DFT results

Within r2SCAN, Zn3Ga2Se6 (R3) is found to have a static dielectric constant of 9.7.

CsMgH2F (P4/mmm) was studied in SOGGA, where its static dielectric constant equals 10.2.

Ca3Nb2O8 (C2/m) was studied in r2SCAN, where its static dielectric constant equals 8.7. When Ca3Nb2O8 (phase not stated) is measured, the static permittivity is 38 (ceramic, at 5.9 GHz).

Sr4SeTeS2 (Cmmm) was studied in PBEsol, where its static dielectric constant equals 13.8.